Computed values

crystal	space group	system	functional	remark	result
gaseous GeCl(OMe)	-	name: chloro(methoxo)germanium	binary-encounter-Bethe (BEB) theory on G0W0 levels//ωB97X-D3(BJ)	not checked against measurements	total electron ionization cross section at 100 eV 11.3 Å²; total electron ionization cross section at 200 eV 8.82 Å²; total electron ionization cross section at 500 eV 5.11 Å²; total electron ionization cross section at 1000 eV 3.08 Å²
cubic boron phosphide	F-43m, No. 216	-	r2SCAN	-	Bader atomic charge on B, site with 4 P neighbours 0.71 e; Bader atomic charge on P, site with 4 B neighbours -0.71 e
Ru(cyclo[C(CH2CH2)CHCHCHCH])(EtCp) adsorbed on Al/Ru-terminated RuAl(110)	-	-	rev-vdW-DF2	an adsorbate's ring lies on the surface, and has nearly left its metal	intra-adsorbate C–H bond length 1.24 Å; d<sub>max</sub>(C-C) within the adsorbate 1.54 Å
bare CoSi2(111), ending in a Si-Co-Si trilayer	-	surface Si atom (bonded to Co, and to O and 2 Cl of the adsorbate; 1.2 Å above the adsorbate-free surface's top heavy atom) beside reacted WOCl4 (split into Cl2OW (on Co and Si), Cl (on Si) and Cl (on Co and Si)), coverage 0.91 per nm²	PBEsol ΔSCF on r2SCAN+rVV10 geometries	its lab check passed, but had no case like this; other products may be lower	Si 2p3/2 core-level binding energy (CLBE, Fermi-level reference, aligned to one measured peak) 101.02 eV; Si 2p3/2 core-level shift with respect to the substrate line 1.44 eV